Computed values

With ωB97M-V//r²SCAN+rVV10, we obtain for O/β-Si$_{3}$N$_{4}$(0001) (6.0 OH nm⁻², 6.0 NH nm⁻²) (adsorbate loading of 0.67 per nm²) (remark: not checked against measurements; the surface is metastable, as it has a lower form; a bond of the surface opens) an E$_{slab}$+ads − E$_{slab}$ − E$_{ads}$,free of -2.38 eV and an E$_{ad}$ referenced to 0.5 O$_{2}$ of 0.29 eV.
Calculations on benzene adsorbed on hydroxylated α-Al2O3(0001), with 15.3 bridging OH per nm² (0.73 intact molecules per nm²) with HSE06-D3//r²SCAN+rVV10 (remark: not checked against measurements) yield an E$_{slab}$+ads − E$_{slab}$ − E$_{ads}$,free of -0.56 eV.